Calculated properties

Compound	Space group	System	Method	Remark	Result
NbHfSeSTe$_2$	-	two-dimensional (2D) nanosheet, +4.8% in-plane uniaxial strain perpendicular to the shortest lattice vector	r²SCAN+SOC	doubtful	density of electronic states g(E) within roughly 0.2 eV on either side of the Fermi level 0.561 states/eV per atom
VGe$_2$As	-	two-dimensional (2D) nanosheet	DFT-PBE	-	density of electronic states g(E) within roughly 0.2 eV on either side of the Fermi level 0.440 states/eV per atom
SnAuNi$_2$	Cmcm, no. 63	-1.2% (001) biaxial strain	DFT-PBEsol	-	density of electronic states g(E) within roughly 0.2 eV on either side of the Fermi level 0.523 states/eV per atom; E$_{strained}$ − E$_{unstrained}$ 3.357 meV atom⁻¹; average in-plane stress (σ$_{xx}$ + σ$_{yy}$)/2 (tensile > 0) -3.009 GPa
SbGa$_2$P$_2$As	Imm2, no. 44	-	DFT-PBE	-	density of electronic states g(E) within roughly 0.2 eV on either side of the Fermi level 0.425 states/eV per atom